Simulation summary

Cl6 Cs2 Mn1 Sn1 (space group Fm-3m) / HSE06 / largest magnitude of the magnetisation integrated over one Mn-centred atomic sphere 4.46 Bohr magnetons
Li1 Na1 Pa1 S3 (space group P21/m) / r2SCAN / DOS effective mass md* of the conduction band 9.4 m_0 / effective density of states for electrons at T = 300 K 7.2e+20 cm^-3 / E(next same-spin CB) − E(lowest CB) 0.05 eV / hole density-of-states effective mass 23 m_0 / Nv at 300 K 2.8e+21 cm^-3 / splitting between the top valence band and the next same-spin band 0.06 eV
Cd1 Cl4 Ni1 (space group C2/m) / r2SCAN+U+rVV10 shifted to the HSE06 gap / E_onset (direct absorption, α = 1/μm) 4.58 eV / theoretical absorption onset relative to the band gap 0.17 eV / E_onset (direct absorption, α = 10/μm) 4.93 eV / linear absorption coefficient (direct transitions, 589 nm) 0.00 per μm / η_max of an ideal 0.5 μm thick solar cell (direct transitions only) 0.0 %
Sr3La3ScTe8 (space group R-3m) / r2SCAN+rVV10 / stiffness coefficient c11 72.1 GPa / stiffness coefficient c12 22.4 GPa / stiffness coefficient c13 31.4 GPa / stiffness coefficient c33 58.6 GPa / stiffness coefficient c44 33.5 GPa / stiffness coefficient c14 -14.8 GPa
CaCd3O4 (space group Pm-3m) / r2SCAN shifted to the HSE06 gap / linear absorption coefficient (direct transitions, 589 nm) 0.00 per μm / η_max of an ideal 0.5 μm thick solar cell (direct transitions only) 5.6 %
Al1 Mn2 Ni9 (space group P4/mmm) / r2SCAN / imaginary part of the dielectric constant due to interband transitions at 3 eV 16 / imaginary part of the dielectric constant due to interband transitions at 5 eV 6.3
Eu2GeSe4 (space group P21) / r2SCAN+rVV10 / bulk/shear modulus ratio 1.74 / longitudinal speed of sound 3.26 km/s / transverse speed of sound 1.86 km/s / mean sound velocity vm 2.07 km/s / θD 204 K / κL,min 0.43 W/(m·K)
Ti6GaC4 (space group Cmcm) / r2SCAN / average Bader charge of Ti 1.55 e / average Bader charge of Ga -1.51 e / average Bader charge of C -1.95 e
La2AuGaSe5 (space group Cmc21) / r2SCAN+rVV10 / shear modulus μ 20.8 GPa / Young's modulus 55.6 GPa / negative ratio of transverse to axial strain 0.34 / ρ_calc 6.90 g cm⁻³ / bulk modulus (K) 52.7 GPa / universal anisotropy index (5G_V/GR + KV/KR − 6) 1.0
ordered Rb2Sn0.5Si0.5Te3 (space group P1) / r2SCAN+rVV10 / n(Rb 4p) per atom summed over filled states 6.0 / band center ε_4p − E_VBM of occupied Rb states -10.77 eV / n(Sn 5s) per atom summed over filled states 1.3 / band center ε_5s − E_VBM of occupied Sn states -7.64 eV / n(Sn 5p) per atom summed over filled states 2.3 / n(Si 3p) per atom summed over filled states 2.5
RbLuGeS3 (space group P21/m) / r2SCAN+rVV10 / electron effective mass along [010] 0.18 m_0 / electron effective mass at 19° from [10−1] 5.2 m_0 / electron effective mass at 4° from [101] 14 m_0
C9H12N4O4S (space group P-1) / r2SCAN+rVV10 / n(N 2p) per atom summed over filled states 3.4 / band center ε_2p − E_VBM of occupied N states -5.69 eV / n(S 3p) per atom summed over filled states 4.3 / band center ε_3p − E_VBM of occupied S states -1.25 eV